DFT results

Crystal	Space group	Functional	Remark	Result
La2GaAl2Ge	P-6m2	HSE06	-	c33 105.0 GPa; c44 64.74 GPa; isotropic Poisson ratio (VRH) 0.183; longitudinal sound velocity vl (polycrystalline) 5.276 km/s; transverse wave speed cT in a polycrystalline solid 3.287 km/s; elastic-constant Debye temperature TD 374.1 K
KCdI2Br	P4/mmm	r2SCAN	-	calculated band-gap energy 0.51 eV
Ti3Ta6MoW2	Immm	SOGGA	doubtful: it includes the strain energy of another functional's geometry	excess enthalpy over a mechanical mixture of Immm TiTa2Mo and Immm TiTa2W 0.452 meV/atom
InGa4Al2Sb7	R3m	PET-OMat-S (machine-learned potential)	-	lowest optical-branch frequency at the BZ center (negative for an imaginary mode) 24.12 cm^-1; mean κ_lat (T = 300 K) 10.86 W/m-K; κL (⊥ c, 300 K) 12.13 W/m-K; lattice thermal conductivity in the c direction at 300 K 8.323 W/m-K; average κL at 300 K (isotopically pure) 10.98 W/m-K